Calculated properties

We ran DFT-r2SCAN on TaBi2NaO6 (space group R3, No. 146) (ordering with R3 symmetry, 50% of pairs unlike) and found that its hole mass (harmonic mean over directions) is 3.822 m_e and its energy relative to the R3 order with 100% unlike pairs is 27.00 meV/atom. When GaCuBeSe3 (space group Cc, No. 9) (+1% (001) biaxial strain, out-of-plane dimension fixed) is calculated with DFT-PBEsol, the hole mass (harmonic mean over directions) is 0.309 m_e, the energy relative to the unstrained cell is 2.084 meV/atom and the mean in-plane stress, positive in tension is 1.706 GPa. We ran vdW-DF2 on FeLiBr2I2 (space group C2, No. 5) ((001) biaxial strain, ε = +1.5%) and found that its hole mass (harmonic mean over directions) is 2.688 m_e and its largest spin moment on one atom is 3.535 μB. We ran r2SCAN+D3(BJ) on C20H28Cl2O4 (space group P21/c, No. 14) (remark: doubtful) and found that its hole mass (harmonic mean over directions) is 5.489 m_e. We ran DFT-r2SCAN on Mo2PbCaO8 (space group I-4, No. 82) and found that its hole mass (harmonic mean over directions) is 1.865 m_e and its median energy of the optical transitions is 7.335 eV. When SnCdCs2TeSe3 (space group Cm, No. 8) (at the lattice parameters of Cs2ZnSnTeSe3) is calculated with DFT-r2SCAN, the hole mass (harmonic mean over directions) is 0.638 m_e. We ran r2SCAN+D3(BJ) on AsCl5 (space group C2/m, No. 12) (pressurized to 1.5 GPa) (remark: doubtful) and found that its hole mass (harmonic mean over directions) is 1.368 m_e. We ran r2SCAN+SOC on AlAgS2 (space group Pna21, No. 33) (uniaxial [001] strain of -1.5%) (remark: doubtful) and found that its hole mass (harmonic mean over directions) is 1.154 m_e. When P2S3 (space group P21/c, No. 14) is calculated with DFT (LDA) (remark: doubtful), the hole mass (harmonic mean over directions) is 1.554 m_e. We ran DFT-PBEsol on Zn3BeSe4 (space group P-43m, No. 215) (+3% uniaxial deformation along [001], cell otherwise fixed) and found that its hole mass (harmonic mean over directions) is 0.300 m_e, its energy relative to the unstrained cell is 5.327 meV/atom and its uniaxial stress, positive in tension is 2.836 GPa. We ran DFT-r2SCAN on AlIn2P2As (space group P3m1, No. 156) ((0001) biaxial strain, ε = +1.6%) and found that its hole mass (harmonic mean over directions) is 0.202 m_e, its energy relative to the unstrained cell is 5.721 meV/atom and its mean in-plane stress, positive in tension is 2.287 GPa. When N (space group P63/mmc) (+2% biaxial strain in the (0001) plane, other dimensions held) is calculated with r2SCAN+D3(BJ) (remark: doubtful), the hole mass (harmonic mean over directions) is 3.303 m_e. We ran DFT-HSE06 on Co2Nb2SiGe (space group P-4m2, No. 115) (remark: doubtful) and found that its hole mass (harmonic mean over directions) is 0.568 m_e. When Be3Cd5S7Te (space group Cm, No. 8) (-3% uniaxial deformation along [010], cell otherwise fixed) is calculated with DFT-r2SCAN, the hole mass (harmonic mean over directions) is 0.564 m_e, the energy relative to the unstrained cell is 6.575 meV/atom and the uniaxial stress, positive in tension is -3.055 GPa. When C6F4I2 (space group P21/c, No. 14) is calculated with r2SCAN+D3(BJ)-ATM, the hole mass (harmonic mean over directions) is 1.865 m_e. We ran mBJ on C2HgN2 (space group I-42d, No. 122) (pressurized to 4 GPa) and found that its hole mass (harmonic mean over directions) is 2.342 m_e.